DFT results

HgRh2Se4 (Fd-3m) by r2SCAN+rVV10 → calculated band gap 0.4 eV
LiTlHgZnS₄ (I4̄, tetragonal) by G0W0 with spin-orbit coupling → calculated band gap 1.9 eV
CuMgBeInTe₄ (I4̄, tetragonal) by HSE06 → calculated band gap 1.5 eV
B₃ON₂F (P2₁, monoclinic) by HSE06 → calculated band gap 6.2 eV
Ba₃Ti₃O₆(BO₃)₂ (P31m, trigonal) by r²SCAN → calculated band gap 3.0 eV
CsRb₂VSe₃S (Cmc2₁, orthorhombic) by G0W0 with spin-orbit coupling → calculated band gap 2.9 eV
Hg₂₆O₂₅(O₃) (C2, monoclinic) by HSE06 → calculated band gap 2.5 eV
Na3Cd2SbO6 (C2/m) by HSE06 → calculated band gap 3.1 eV